[r²SCAN+U] Mn1 Ni1 O12 V4 (P-1), (0 2 1) slab: E_surf = 0.82 J m⁻²
[r²SCAN+rVV10] In1 Mg1 Pt1 (F-43m), (1 1 1) slab: E_surf = 1.05 J m⁻²
[r2SCAN meta-GGA] TiTa2AlC2 (P63/mmc), (10-10) surface: E_surf = 2.25 J m⁻²
[r²SCAN+rVV10] N3 Sc1 Zr2 (Immm), (1 0 3) slab: E_surf = 1.83 J m⁻²
[r²SCAN+rVV10] Ga1 S4 Y6 (Cmcm), (1 3 0) slab: E_surf = 1.02 J m⁻²
[r2SCAN meta-GGA] Ge2 Hf3 (P4/mbm), (2 1 1) slab: E_surf = 1.87 J m⁻²
[r2SCAN meta-GGA] B2 YCd, (1 0 0) slab: E_surf = 1.25 J m⁻²
[RPBE] Mn2 Pd3 (I4/mmm), (1 0 7) slab: E_surf = 1.27 J m⁻²
[r2SCAN meta-GGA] Dy1 In1 Pt2 (P63/mmc), (11-20) slab: E_surf = 1.32 J m⁻²
[r2SCAN meta-GGA] B1 Ir6 Nb2 (Fm-3m), (1 1 1) slab: E_surf = 2.24 J m⁻²
[r2SCAN meta-GGA] ThCu4Al8 (I4/mmm), (310) surface: E_surf = 1.28 J m⁻²
[r2SCAN meta-GGA] C4 Hf2 Ti3 (C2/m), (2 0 1) slab: E_surf = 2.51 J m⁻²
[r2SCAN meta-GGA] Be1 Cu4 Er1 (P-6m2), (21-30) slab: E_surf = 1.69 J m⁻²
[r2SCAN meta-GGA] Mn3 O6 Te1 (R-3), (10-11) slab: E_surf = 0.69 J m⁻²
[r2SCAN meta-GGA] Li1 O6 Ru1 Sr3 (R-3c), (10-11) slab (remark: may be polar): E_surf = 1.24 J m⁻²
[r2SCAN meta-GGA] C3 Ga1 N1 Si3 (Pm), (0 1 0) slab (remark: may be polar): E_surf = 2.82 J m⁻²
[DFT (PBEsol)] C8 Hf15 N8 Pt1 (P1), (0 1 0) slab: E_surf = 1.95 J m⁻²
[r²SCAN+rVV10] Hf4 O1 (Cmce), (1 1 1) slab: E_surf = 2.47 J m⁻²
[r2SCAN meta-GGA] S1 Se3 Ti3 (P63/m), (30-31) slab: E_surf = 0.71 J m⁻²
[r2SCAN meta-GGA] Hf1 O6 Si2 (C2/c), (1 0 0) slab: E_surf = 1.43 J m⁻²
[r2SCAN meta-GGA] Fe2 O4 Si1 (R3m), (01-12) slab (remark: may be polar): E_surf = 1.26 J m⁻²
[r2SCAN meta-GGA] Ti1 W3 (Immm), (1 0 3) slab: E_surf = 3.42 J m⁻²
[r2SCAN meta-GGA] Pb3 Tl1 Y2 (Amm2), (1 0 2) slab: E_surf = 0.71 J m⁻²
[r2SCAN meta-GGA] Cd1 S4 Zn3 (P-43m), (1 0 0) slab: E_surf = 0.70 J m⁻²